Computed values

Q: What does r2SCAN+U give for Co₂Nb₂O₇ in C2/m?
A: The electron mass (at 13° from the normal to the bc plane) is 1.3 m_e and the electron mass (at 13° from c) is 1.9 m_e.